the vapor-phase conversion of InCl₃ and AlH₃ into InHCl₂ and AlH₂Cl by exchange of ligands was studied in ωB97X-D3(BJ), where its In-H bond length in the first product (bond formed by the reaction) equals 1.69 Å, its Mayer bond index for the In-H bond formed in the first product equals 0.95, its Hirshfeld charge q(In) in the first product equals 0.62 e, its new Al–Cl bond length in the second product equals 2.10 Å, its MBO of the newly formed Al–Cl bond in product 2 equals 1.18 and its net charge on Al in the second product from Hirshfeld population analysis equals 0.52 e. gaseous InH2(NHMe)⁺ (doublet, cation of: dihydrido(methylamido)indium) was studied in ωB97X-D3(BJ), where its distance from central In to ligand H equals 1.674 Å, its distance between the indium and nitrogen atoms equals 2.270 Å, its hydrogen–indium–hydrogen angle equals 156 degrees, its min ∠H-In-N equals 101 degrees and its largest H–In–N bond angle equals 104 degrees. gaseous InHMe (name: hydrido(methyl)indium) was studied in ωB97X-D3(BJ), where its distance from central In to ligand H equals 1.760 Å, its distance between the indium and carbon atoms equals 2.175 Å and its bond angle ∠(C–In–H) equals 119 degrees. Within ωB97X-D3(BJ), gaseous InH2Br⁺ (doublet, cation of: bromodihydridoindium) is found to have a distance from central In to ligand H of 1.666 Å, a distance between the indium and bromine atoms of 2.789 Å, a bond angle ∠(Br–In–H) of 98 degrees and a hydrogen–indium–hydrogen angle of 165 degrees. Within ωB97X-D3(BJ), gaseous InH3(NHMe2) (name: (dimethylamine)trihydridoindium) is found to have a distance from central In to ligand H of 1.738 Å, a distance between the indium and nitrogen atoms of 2.345 Å, a smallest ∠(H–In–H) of 118 degrees, a θ_max(H–In–H) of 119 degrees, a min ∠H-In-N of 96 degrees and a largest H–In–N bond angle of 98 degrees. gaseous InH(OiPr) (name: hydrido(isopropoxo)indium) was studied in ωB97X-D3(BJ), where its distance from central In to ligand H equals 1.762 Å, its distance between the indium and oxygen atoms equals 2.001 Å and its bond angle ∠(H–In–O) equals 111 degrees. Within ωB97X-D3(BJ), gaseous InH2(hmds)⁻ (doublet, anion of: (bis(trimethylsilyl)amido)dihydridoindium) is found to have a distance from central In to ligand H of 1.788 Å, a distance between the indium and nitrogen atoms of 2.187 Å, a hydrogen–indium–hydrogen angle of 112 degrees and a bond angle ∠(H–In–N) of 105 degrees. gaseous InH2(tBu)⁻ (doublet, anion of: (tert-butyl)dihydridoindium) was studied in ωB97X-D3(BJ), where its distance from central In to ligand H equals 1.796 Å, its distance from central In to ligand C equals 2.245 Å, its bond angle ∠(C–In–H) equals 107 degrees and its hydrogen–indium–hydrogen angle equals 111 degrees. Within ωB97X-D3(BJ), gaseous InHBr2 (name: dibromohydridoindium) is found to have a distance between the indium and hydrogen atoms of 1.692 Å, a distance from central In to ligand Br of 2.435 Å, a bromine–indium–bromine angle of 113 degrees and a bond angle ∠(Br–In–H) of 124 degrees. gaseous InH2(PH3)⁺ (singlet, cation of: dihydrido(phosphine)indium) was studied in ωB97X-D3(BJ), where its distance from central In to ligand H equals 1.675 Å, its distance between the indium and phosphorus atoms equals 2.669 Å, its hydrogen–indium–hydrogen angle equals 151 degrees and its bond angle ∠(H–In–P) equals 104 degrees. Within PBE0-D3(BJ), gaseous InH3 is found to have an In-L bond length (L bound through H) of 1.725 Å, a q_IAO of the central In of 0.55 e and a q_Bader(In), central atom of 1.10 e. gaseous InH3(AsH3) was studied in PBE0-D3(BJ), where its In-L bond length (L bound through H) equals 1.731 Å, its In-L bond length (L bound through As) equals 2.897 Å, its q_IAO of the central In equals 0.32 e and its q_Bader(In), central atom equals 1.04 e.